Computed values

MACE-MPA-0 (machine-learned potential) predicts that TaNb3As6P2 (Cm) has a formation energy of -0.55 eV per atom.